Calculated properties

With GGA-PBEsol, we obtain for Mn2Fe2Co3Ni9 (Pmm2) a bulk elastic modulus of 212 GPa. With r²SCAN+D4, we obtain for a Te dopant on a N site (Te_N) in Al6C3N2 (R-3m) (1 in 8) a substitution energy E_sub of 6.5 eV. With HSE, we obtain for the (101) surface of Ga6Sn (P4/nbm) (4.7 Å film) a calculated band-gap energy of 0.0 eV. Calculations on NbMoN (P3m1) with WC yield a DOS near EF (about ±0.2 eV) of 0.645 states/eV per atom and a Fermi-surface average of vF of 5.484 10⁵ m/s. Calculations on VWMoGe6 (Fmm2) with GGA-PBEsol yield a formation energy of -0.2 eV atom⁻¹. Calculations on a P dopant on a B site (P_B) in Pd2B (Pnnm) (1 in 8) with r²SCAN yield a substitution energy E_sub of -0.1 eV. With r²SCAN, we obtain for an Ag dopant on an Au site (Ag_Au) (site 3 of 3) in Sr2Au4Ga3Al (C222) (1 in 12) a lattice parameter a of 6.285 Å, a lattice parameter b of 6.338 Å, a lattice parameter c of 10.70 Å, a ⟨d⟩ from the doped site to its 5 NNs of 2.652 Å and a relative change in volume per atom of 0.158 %. With HSE12, we obtain for TaSnS4 (C2/m) a DOS near EF (about ±0.4 eV) of 0.250 states/eV per atom.